Calculations on RbZnScTe3 [Cmcm] with r²SCAN+rVV10 yield a bulk modulus of 25 GPa.
With r²SCAN+rVV10, we obtain for SbAsTeSe2 [R3m] a bulk modulus of 37 GPa.
With DFT (r2SCAN), we obtain for ZrVSi [P4/nmm] a bulk modulus of 153 GPa.
Calculations on LiNb2O5 [Cmcm] with DFT (r2SCAN) yield a bulk modulus of 133 GPa.
With DFT (r2SCAN), we obtain for LuNiC2 [Cm] a bulk modulus of 176 GPa.
Calculations on Co8Zn [I4/mmm] with DFT (r2SCAN) yield a bulk modulus of 197 GPa.
Calculations on Sr3TeO4Br2 [Amm2] with DFT (r2SCAN) yield a bulk modulus of 36 GPa.
Calculations on Fe15Pt [Pm-3m] with DFT (r2SCAN) yield a bulk modulus of 187 GPa.
Calculations on LiMgN [Pnma] with r²SCAN+rVV10 yield a bulk modulus of 105 GPa.
Calculations on ThPt2 [I4/mmm] with DFT (r2SCAN) yield a bulk modulus of 159 GPa.
Calculations on gallium antimonate [I4_1md] with DFT (r2SCAN) yield a bulk modulus of 209 GPa.
Calculations on FeAl6 [Cmcm] with DFT (r2SCAN) yield a bulk modulus of 119 GPa.
Calculations on Li4MgGe [P6/mmm] with DFT (r2SCAN) yield a bulk modulus of 33 GPa.
With DFT (r2SCAN), we obtain for MoCoAs [Pnma] a bulk modulus of 216 GPa.
As measured, MgF2 (Pbcn) has a bulk modulus of 69 GPa (α-PbO2 type). With DFT (r2SCAN), we obtain for magnesium difluoride [Pbcn] a bulk modulus of 102 GPa.
With DFT (r2SCAN), we obtain for perovskite CsCaH3 [Pm-3m] a bulk modulus of 25 GPa.
With r²SCAN+rVV10, we obtain for CaSnF6 [R-3] a bulk modulus of 19 GPa.
With DFT (r2SCAN), we obtain for Heusler Co2FeGa a bulk modulus of 203 GPa.
With DFT (r2SCAN), we obtain for TiSn(BO3)2 [R-3] a bulk modulus of 121 GPa.
Calculations on Sr3GeBr2 [C2/m] with DFT (r2SCAN) yield a bulk modulus of 24 GPa.
Calculations on Ti3MoGa2 [Cmmm] with DFT (r2SCAN) yield a bulk modulus of 149 GPa.
Calculations on diphosphorus pentaselenide [Fdd2] with r²SCAN+rVV10 yield a bulk modulus of 14 GPa.
Calculations on HfNb2H4 [I41/a] with DFT (PBEsol) yield a bulk modulus of 172 GPa.
Calculations on Cu2Cr3SbS8 [R-3m] with DFT (r2SCAN) yield a bulk modulus of 93 GPa.